HSE06 hybrid DFT gives Mg2MoO5 in Cmcm a calculated band-gap energy of 3.08 eV.
DFT (PBEsol) predicts that orthorhombic ordered Rb<sub>0.25</sub>K<sub>1.75</sub>O in Imm2 has a V/N of 25.9 Å3/atom.
DFT (PBEsol) gives TaRhCoPt in Pmmm (-0.5% uniaxial strain along [001]) a N(E) within ~0.2 eV of E<sub>F</sub> of 0.528 states/eV per atom, an average v<sub>F</sub> of 3.274 10⁵ m/s, a spin polarization near E<sub>F</sub> of -20.62 %, a maximum spin magnetic moment on a single atom of 0.663 Bohr magnetons, a magnetocrystalline anisotropy energy (positive for an easy axis) of -0.008 meV atom⁻¹ and a magnetocrystalline anisotropy energy density (positive for an easy axis) of -0.089 MJ/m³.
vdW-DF predicts that tetragonal Mg<sub>2</sub>Zr<sub>2</sub>Mn in I4/mmm (-3% uniaxial strain along [110]) has a N(E) within ~0.2 eV of E<sub>F</sub> of 0.773 states/eV per atom.
DFT (PBEsol) predicts that Ti3CoPt2Si3 in P3m1 (-1% biaxial strain in the (0001) plane) has a V/N of 15.9 Å3/atom.
HSE06 hybrid DFT gives orthorhombic ordered Ga<sub>0.8</sub>Al<sub>0.2</sub>P<sub>0.4</sub>As<sub>0.6</sub> in Imm2 (+1.2% biaxial strain in the (010) plane) an absorption edge at α = 10 μm⁻¹ of 2.828 eV, a reflectivity R(λ = 589 nm) of 29.76 %, a n(589 nm) of 3.400, a n(193 nm) of 1.877 and an Im(ñ) at 193 nm of 2.847.
DFT (PBEsol) gives orthorhombic Co<sub>3</sub>Cu in Pmmn a ΔH<sub>f</sub> of 0.11 eV atom⁻¹.
r2SCAN meta-GGA gives cubic NiHgC<sub>6</sub>N<sub>6</sub> in Fm-3m (on the lattice of NiZnC6N6) a calculated band-gap energy of 2.62 eV.
DFT (PBEsol) predicts that Hf2PtGe in P21/m has a ΔH<sub>f</sub> of -0.89 eV atom⁻¹.
WC gives CoNiP in P4/nmm (-3% biaxial strain in the (100) plane) a V/N of 10.4 Å3/atom.
HSE06+D3 predicts that monoclinic C<sub>8</sub>H<sub>2</sub>Cl<sub>4</sub>O<sub>4</sub> in C2/m (at 6 GPa) has a unit-cell parameter a of 7.788 Å, a cell length b of 10.63 Å, a lattice constant c of 5.056 Å, a volumetric mass density of 2.412 g/cm^3, a mean distance to the closest neighbouring atom of 1.332 Å and a minimum first-shell coordination distance d<sub>min</sub> of Cl of 1.685 Å.
HSE06+D3 predicts that TeBr3 in Cm has a calculated minimum direct energy gap of 2.932 eV.
r²SCAN+D3(BJ)-ATM gives monoclinic Al<sub>4</sub>B<sub>2</sub>N<sub>4</sub>AsP in Cm (on the lattice of Ga4B2N4AsP) an electron effective mass of 0.33 m_e.
r2SCAN meta-GGA predicts that orthorhombic Ba<sub>2</sub>CaAu in Pmmn has a N(E) within ~0.2 eV of E<sub>F</sub> of 1.158 states/eV per atom.
B1WC gives monoclinic ordered Sn<sub>0.5</sub>Ge<sub>0.5</sub>Bi<sub>2</sub>Te<sub>4</sub> in C2/m a calculated band-gap energy of 1.01 eV.
HSE06+D3(BJ) gives monoclinic C<sub>7</sub>H<sub>4</sub>Br<sub>2</sub>Se in P2<sub>1</sub>/m a ΔH<sub>f</sub> of 0.17 eV atom⁻¹.